DFT results

* the reaction HI* → H* + I* on Rh(111) precovered with 3.0 CH2CHCH2 per nm², 1.01 nm² cell: harmonic transition-state theory on rev-vdW-DF2 (remark: this method missed its lab check on clean surfaces' barriers; an adsorbed state may be short-lived; the saddle is mainly another motion than the bond's breaking) log10 of the forward rate coefficient in s⁻¹ at 200 °C 11.0, log10 of the forward rate coefficient in s⁻¹ at 300 °C 11.2, log10 of the forward rate coefficient in s⁻¹ at 400 °C 11.3
* splitting of Al(CH<sub>3</sub>)F<sub>2</sub>* into co-products AlF<sub>2</sub>* and CH<sub>3</sub>* on the (110) face of molybdenum: harmonic transition-state theory on optB88-vdW//rev-vdW-DF2 (remark: the same calculation in rev-vdW-DF2 missed its lab check on barriers; no saddle, as the path falls straight to the products) log10 of the forward rate coefficient in s⁻¹ at 200 °C 8.8, log10 of the forward rate coefficient in s⁻¹ at 300 °C 9.3, log10 of the forward rate coefficient in s⁻¹ at 400 °C 9.6, log10 of the reverse rate constant in s⁻¹ at 300 °C, per site at unit coverages 7.8
* elementary step cyclo[CCCH<sub>2</sub>CH<sub>2</sub>CHCHCH<sub>2</sub>CH<sub>2</sub>]* → cyclo[CCCH<sub>2</sub>CH<sub>2</sub>CCHCH<sub>2</sub>CH<sub>2</sub>]* + H* on the Ir(100) surface: harmonic transition-state theory on RPBE//rev-vdW-DF2 log10 of the forward rate coefficient in s⁻¹ at 200 °C 11.2, log10 of the forward rate coefficient in s⁻¹ at 300 °C 11.5, log10 of the forward rate coefficient in s⁻¹ at 400 °C 11.8, log10 of the reverse rate constant in s⁻¹ at 300 °C, per site at unit coverages 6.7
* CH<sub>3</sub>CH<sub>2</sub>I* → CH<sub>3</sub>CHI* + H* on ethylbenzene-precovered Ru(0001) (1.3 molecules/nm²), 1.59 nm² cell, PhEt: ethylbenzene: harmonic transition-state theory on RPBE//rev-vdW-DF2 (remark: further bonds break past the saddle) log10 of the forward rate coefficient in s⁻¹ at 200 °C -1.8, log10 of the forward rate coefficient in s⁻¹ at 300 °C 0.8, log10 of the forward rate coefficient in s⁻¹ at 400 °C 2.6
* RuHF4(ads) → RuF4(ads) + H(ads) on RuAl(110) with mixed Al/Ru termination: harmonic transition-state theory on optB88-vdW//rev-vdW-DF2 (remark: the same calculation in rev-vdW-DF2 missed its lab check on barriers) log10 of the forward rate coefficient in s⁻¹ at 200 °C 12.2, log10 of the forward rate coefficient in s⁻¹ at 300 °C 12.5, log10 of the forward rate coefficient in s⁻¹ at 400 °C 12.7, log10 of the reverse rate constant in s⁻¹ at 300 °C, per site at unit coverages 4.9